Q: What does rev-vdW-DF2 give for the Se_Cl defect (site 1 of 3) in ordered RuCl2.5Br0.5 in Amm2, #38 (1/20 substitution) (remark: doubtful: it includes the strain energy of another functional's geometry)?
A: The ΔE_sub is 0.95 eV.

Task: estimate the r2SCAN+D3(BJ) result for the Nb_Ta defect (next to 3 S and 3 Se) in ordered HfTaS0.5Se3.5 in P3m1, #156 (1/6 substitution).
Answer: ΔE_sub -0.13 eV

Q: What does PBEsol give for the W_Co defect (12-fold site) in Co2Al5 in P63/mmc, #194 (1/8 substitution)?
A: The ΔE_sub is 2.15 eV.

Task: estimate the r2SCAN+D3(BJ)-ATM result for the Sc_W defect (site 2 of 2) in ordered NbWS3.5Te0.5 in P3m1, #156 (1/6 substitution).
Answer: ΔE_sub -1.29 eV